DFT results

Crystal	Space group	Case	Functional	Result
Au1 Bi1 O2	C2/m	-	DFT-PBEsol	average volume per atom 17.7 Å³ per atom
Cd1 Pb1 Sn2 Te4	P2/m	-0.8% strain applied along the [001] axis	DFT (r2SCAN)	longest center-to-vertex distance in the Te coordination polyhedron 3.226 Å; mean ε_trans 0.265 %
O2 Sn1	I-4	-	DFT-PBEsol	lowest optical-branch frequency at the BZ center (negative for an imaginary mode) 32.14 cm⁻¹
Mg3 O4 Zn1	C2/m	at 1.5 GPa	DFT (r2SCAN)	average volume per atom 9.3 Å³ per atom
Cd2 O3 Zn1	Cmc2₁	-	hybrid DFT (HSE06)	calculated band-gap energy 1.42 eV
Bi1 Li2 Rb4 Sb1	Amm2	-	DFT-PBEsol	transverse elastic wave velocity in the polycrystal 1.376 km s⁻¹; ΘD (elastic) 134.4 K
Co4Si	I4/m	-	DFT-PBEsol	D(E) averaged from about 0.2 eV below to about 0.2 eV above EF 1.304 states/eV per atom; spin polarization near the Fermi level -45.27 %; VRH shear modulus G 83.12 GPa; VRH-averaged elastic modulus E 222.7 GPa; stiffness matrix element C11 323.1 GPa; stiffness matrix element C12 196.2 GPa
N4 Nb1 Ta2 Ti1	Pmm2	-	PET-OMat-S (machine-learned potential)	VRH shear modulus G 211.4 GPa; VRH-averaged elastic modulus E 516.8 GPa; ν (Hill average) 0.222; polycrystalline longitudinal sound velocity 7.397 km s⁻¹; transverse elastic wave velocity in the polycrystal 4.420 km s⁻¹; ΘD (elastic) 660.5 K
LaRu2Zn3	P6/mmm	-	DFT-PBEsol	bulk modulus B0 127 GPa
LiCuF2	R-3m	-	SevenNet-l3i5 (machine-learned potential)	average volume per atom 11.1 Å³ per atom
Cu1 La1 Ni1 P2	I-4m2	-	DFT (LDA)	average volume per atom 15.5 Å³ per atom
Br1 F2 Rb1	R-3m	-0.75% isotropic strain within the (0001) plane	vdW-DF-cx	average volume per atom 25.8 Å³ per atom